First-principles data

With r2SCAN, we obtain for Li6MgTe4(2 0 1) (P-4m2) a surface formation energy of 0.39 J/m^2.

Calculations on CaZn3Al2Ta2O12 (Pn-3) with r2SCAN yield a net magnetization of 0.00 Bohr magnetons per atom.

Calculations on KY2PS2 (P-3m1) with r2SCAN yield a net magnetization of 0.00 Bohr magnetons per atom.

With r2SCAN, we obtain for Nb18N19 (P-4m2) a heat of formation of -1.29 eV atom⁻¹.

Calculations on Bi4O4Se3 (Amm2) with HSE06 yield a calculated bandgap energy of 1.27 eV.

Calculations on Al16AsP15 (P2/m) with r2SCAN yield a rigidity modulus of 48 GPa and an E-modulus of 123 GPa.

With r2SCAN+U, we obtain for CdNi4O5 (P4/nmm) a volumetric mass density of 7.06 g cm⁻³ and an energy relative to competing phases of 68 meV/atom.

Calculations on Li2PtAl2(01-13) (P-3m1) with r2SCAN yield an electron work function of 3.02 eV.

Calculations on Y16CuSi11 (P-4) with r2SCAN yield a heat of formation of -0.75 eV atom⁻¹.

Calculations on MgPd4(0 0 1) (I4/m) with r2SCAN yield an electron work function of 4.60 eV.

Calculations on Mg7Be15Ga2Te24 (P1) with HSEsol yield a net magnetization of 0.00 Bohr magnetons per atom.

With r2SCAN+rVV10, we obtain for DyScS3 (Pnma) a V/N of 20.9 Å³/atom.

With r2SCAN, we obtain for CuFeS2 (copper iron sulfide) (Pmc2_1) a net magnetization of 0.00 Bohr magnetons per atom.

With r2SCAN+rVV10, we obtain for YAl3C3 (Pnma) a volumetric mass density of 3.92 g cm⁻³, an energy relative to competing phases of -84 meV/atom and a cohesive energy of 5.98 eV atom⁻¹.

Calculations on CsY3Sb2Te2 (R-3m) with r2SCAN+rVV10 yield a bulk modulus B of 44 GPa.

Calculations on TaMo (Pm-3m) with r2SCAN yield a heat of formation of -0.20 eV atom⁻¹.